According to r²SCAN with half a core hole, an O atom (neighbours Ga at 1.88 Å (which has 5 O), In at 2.06 Å (6 O), In at 2.17 Å (6 O); 3.12 Å from the defect) at an O vacancy (charge 0; the missing O was bonded to 3 Ga; nearest metals Ga at 1.5 Å, Ga at 1.5 Å, Ga at 2.4 Å, Ga at 3.0 Å and Ga at 3.0 Å) in a-InGaO (In:Ga = 1:2) (1 eV smearing, energy calibration from the experimental ZnO peak position) (remark: such values missed their lab check; a learned potential made the glass) has a 5th peak energy in O K-XANES (of 5 peaks) of 546.6 eV.